Calculated properties

1. gaseous B(vinyl)2, name: divinylboron: binary-encounter-Bethe (BEB) theory on G0W0 levels//ωB97X-D3(BJ) (remark: not checked against measurements) total electron-impact ionization cross section at 8 eV 0.318 Å², total electron-impact ionization cross section at 10 eV 0.719 Å², total electron-impact ionization cross section at 12 eV 1.39 Å², total electron-impact ionization cross section at 15 eV 2.83 Å², total electron-impact ionization cross section at 20 eV 5.63 Å², total electron-impact ionization cross section at 30 eV 9.65 Å²
2. gaseous MnBr(CO), name: bromo(carbonyl)manganese: binary-encounter-Bethe (BEB) theory on G0W0 levels//ωB97X-D3(BJ) (remark: not checked against measurements) total electron-impact ionization cross section at 8 eV 0.0404 Å², total electron-impact ionization cross section at 10 eV 0.194 Å², total electron-impact ionization cross section at 12 eV 0.942 Å², total electron-impact ionization cross section at 15 eV 2.41 Å², total electron-impact ionization cross section at 20 eV 4.69 Å², total electron-impact ionization cross section at 30 eV 7.88 Å²
3. gaseous Mg(NHMe)(NEtMe), name: (ethylmethylamido)(methylamido)magnesium: binary-encounter-Bethe (BEB) theory on Hartree-Fock orbitals with an ωB97M-V threshold (remark: not checked against measurements) total electron-impact ionization cross section at 8 eV 0.148 Å², total electron-impact ionization cross section at 10 eV 0.835 Å², total electron-impact ionization cross section at 12 eV 1.64 Å², total electron-impact ionization cross section at 15 eV 3.37 Å², total electron-impact ionization cross section at 20 eV 7.40 Å², total electron-impact ionization cross section at 30 eV 13.2 Å²
4. gaseous SiH2(NHMe2), name: (dimethylamine)dihydridosilicon: binary-encounter-Bethe (BEB) theory on G0W0 levels//ωB97X-D3(BJ) (remark: not checked against measurements) total electron-impact ionization cross section at 8 eV 0.251 Å², total electron-impact ionization cross section at 10 eV 1.15 Å², total electron-impact ionization cross section at 12 eV 2.13 Å², total electron-impact ionization cross section at 15 eV 3.72 Å², total electron-impact ionization cross section at 20 eV 6.74 Å², total electron-impact ionization cross section at 30 eV 10.8 Å²
5. gaseous NbOBr, name: bromooxoniobium: binary-encounter-Bethe (BEB) theory on G0W0 levels//ωB97X-D3(BJ) (remark: not checked against measurements) total electron-impact ionization cross section at 8 eV 0.00464 Å², total electron-impact ionization cross section at 10 eV 0.413 Å², total electron-impact ionization cross section at 12 eV 1.25 Å², total electron-impact ionization cross section at 15 eV 3.25 Å², total electron-impact ionization cross section at 20 eV 5.98 Å², total electron-impact ionization cross section at 30 eV 9.13 Å²
6. gaseous Rh(C2H4)2, name: bis(ethylene)rhodium: binary-encounter-Bethe (BEB) theory on G0W0 levels//ωB97X-D3(BJ) (remark: not checked against measurements) total electron-impact ionization cross section at 8 eV 0.296 Å², total electron-impact ionization cross section at 10 eV 1.50 Å², total electron-impact ionization cross section at 12 eV 3.02 Å², total electron-impact ionization cross section at 15 eV 5.54 Å², total electron-impact ionization cross section at 20 eV 9.79 Å², total electron-impact ionization cross section at 30 eV 15.5 Å²
7. gaseous ZrF2(OH), name: difluoro(hydroxo)zirconium: binary-encounter-Bethe (BEB) theory on G0W0 levels//ωB97X-D3(BJ) (remark: not checked against measurements) total electron-impact ionization cross section at 8 eV 0.0796 Å², total electron-impact ionization cross section at 10 eV 0.373 Å², total electron-impact ionization cross section at 12 eV 0.628 Å², total electron-impact ionization cross section at 15 eV 1.21 Å², total electron-impact ionization cross section at 20 eV 2.92 Å², total electron-impact ionization cross section at 30 eV 5.39 Å²
8. gaseous Ni(CO)3(PMe3), name: tricarbonyl(trimethylphosphine)nickel: binary-encounter-Bethe (BEB) theory on G0W0 levels//ωB97X-D3(BJ) (remark: not checked against measurements) total electron-impact ionization cross section at 8 eV 0.0877 Å², total electron-impact ionization cross section at 10 eV 0.692 Å², total electron-impact ionization cross section at 12 eV 1.42 Å², total electron-impact ionization cross section at 15 eV 2.98 Å², total electron-impact ionization cross section at 20 eV 8.01 Å², total electron-impact ionization cross section at 30 eV 16.1 Å²